When the (10-10) face of Pd2NiAu (R-3m, rhombohedral) (slab thickness = 6.4 Å) is calculated with PBEsol, the density of states within about 0.2 eV of the Fermi energy is 1.365 states/eV per atom, the spin polarization near EF is -61.15 % and the largest local magnetic moment (spin contribution) is 0.944 μB.
When the (010) face of LaCrOSe2 (C2/m, monoclinic) (slab thickness = 7.7 Å) is calculated with r²SCAN+rVV10, the ionisation energy is 3.7 eV.
When Hf substituting for Ta in TaW7 (Pm-3) (1 in 8) is calculated with PET-OMat-S (machine-learned potential), the substitution energy E_sub is 0.6 eV.
When the (100) face of tetragonal silver tantalate (slab thickness = 11.0 Å) is calculated with r2SCAN, the specific surface energy is 1.0 J/m².
When the (100) face of Cd4HgS4Te (Imm2, orthorhombic) (slab thickness = 8.5 Å) is calculated with HSEsol, the calculated lowest direct bandgap is 1.590 eV.
We ran HISS on the (110) face of Ge2C (I41/amd, tetragonal) (slab thickness = 14.7 Å) and found that its density of states within about 0.2 eV of the Fermi energy is 0.135 states/eV per atom.
When C-site Ge (next to 3 Mo and 1 Ta) in TaMoSiC3 (P3m1, trigonal) (1 out of 12) is calculated with HSE06, the substitution energy E_sub is 0.4 eV.
When a neutral Zn vacancy (site 3 of 3) in Ca2Au3Zn4Al (P-4m2, tetragonal) (30-site supercell, all Δμ = 0 relative to the elemental phases) is calculated with optB88-vdW (remark: doubtful: it includes the strain energy of another functional's geometry), the E_form is 0.6 eV.
We ran r2SCAN on a neutral P vacancy (site 2 of 3) in Ga5AlP3Sb3 (Pmm2) (24-atom cell, from the pure elements) and found that its E_form is 3.4 eV.
When the (001) face of K2NaNbSe4 (I-42m, tetragonal) (slab thickness = 10.9 Å) is calculated with r2SCAN, the specific surface energy is 0.3 J/m².
We ran vdW-DF-C09 on Ca-site Mg in BaCaAg2Zn2 (C2/m, monoclinic) (1 out of 4) (remark: doubtful: it includes the strain energy of another functional's geometry) and found that its substitution energy E_sub is 0.4 eV.
When SnPbSi4Ge6 (C2, monoclinic) is calculated with rVV10, the energy of mixing ΔE_mix (reference states: SnSi2Ge3 and PbSi2Ge3, both in space group C2221) is 1.307 meV atom⁻¹.
When the (100) face of LaRhPdSi2 (I-4m2, tetragonal) (slab thickness = 8.3 Å) is calculated with HSE06 (remark: doubtful: it includes the strain energy of another functional's geometry), the specific surface energy is 1.3 J/m².
We ran r2SCAN on the (010) face of Zr2VN3 (Immm, orthorhombic) (slab thickness = 4.5 Å) (remark: doubtful: it includes the strain energy of another functional's geometry) and found that its specific surface energy is 1.4 J/m².
We ran MS1 on GdGa3O6 (C2/m, monoclinic) (remark: doubtful) and found that its reciprocal of the direction-averaged inverse hole effective mass is 1.734 m_0.
We ran HSE06 on the (110) surface of Sc4AgZn5 (P4/mmm) (6.9 Å film) and found that its density of states within about 0.2 eV of the Fermi energy is 0.635 states/eV per atom.
When Sr-site Pb in infinite-layer SrCuO2 (P4/mmm, tetragonal) (1 out of 8) is calculated with r²SCAN-L (remark: doubtful: it includes the strain energy of another functional's geometry), the substitution energy E_sub is 4.0 eV.
When TiMo8 (I4/mmm, tetragonal) is calculated with PBEsol, the calculated VBM–CBM gap is 0.0 eV.
When AuCu2NiSn2 (C2/m, monoclinic) is calculated with HSE03, the density of states within about 0.4 eV of the Fermi energy is 0.281 states/eV per atom.
When Y2PtGa2 (C2/m) is calculated with LDA, the density of states within about 0.2 eV of the Fermi energy is 0.664 states/eV per atom.
We ran r²SCAN+D3(BJ) on Ta substituting for Cu (site 1 of 2) in kesterite Cu2ZnGeS4 (I-4) (1 in 10) (remark: doubtful: it includes the strain energy of another functional's geometry) and found that its substitution energy E_sub is 2.4 eV.
We ran rVV10 on neutral antisite Re on the Ta sublattice (site 2 of 2) in Ta3ReSe8 (Imm2, orthorhombic) (24-site supercell, all Δμ = 0 relative to the elemental phases) and found that its E_form is 0.8 eV.
When a neutral Te vacancy (next to 2 Cd and 2 Hg) in CdHg4Se3Te2 (Cm, monoclinic) (30-site supercell, all Δμ = 0 relative to the elemental phases) is calculated with PET-OMAD-S (machine-learned potential), the E_form is 1.4 eV.
When the (001) face of CuIn4 (P4/nbm, tetragonal) (slab thickness = 17.3 Å) is calculated with HSE06, the density of states within about 0.2 eV of the Fermi energy is 0.396 states/eV per atom.
We ran r2SCAN on the (001) surface of ZrTa2C3 (I4/mmm) (20.3 Å film) and found that its specific surface energy is 1.7 J/m².
When the (001) face of ZrCuGe (P4/nmm, tetragonal) (slab thickness = 6.7 Å) is calculated with r2SCAN, the calculated VBM–CBM gap is 0.0 eV.
When VW3Rh8 (C2/m) is calculated with HISS+SOC, the calculated VBM–CBM gap is 0.0 eV.
When the (110) face of AuInSb (F-43m, cubic) (slab thickness = 11.8 Å) is calculated with r²SCAN-L, the calculated VBM–CBM gap is 0.0 eV.
We ran r2SCAN on the (110) surface of MgRuNiGa (F-43m) (8.4 Å film) (remark: doubtful) and found that its density of states within about 0.2 eV of the Fermi energy is 0.712 states/eV per atom.
We ran r2SCAN on Hf4Zr2AlAs2 (Amm2, orthorhombic) and found that its average distance between Hf and its 11 nearest neighbours is 3.071 Å.
When a neutral Fe-on-Mn antisite in MnFe3N4 (I-42m) (32-atom cell) is calculated with PBEsol, the density of states within about 0.4 eV of the Fermi energy is 0.776 states/eV per atom.
We ran PBEsol on PdSn4 (Ccce) and found that its density of states within about 0.4 eV of the Fermi energy is 0.385 states/eV per atom.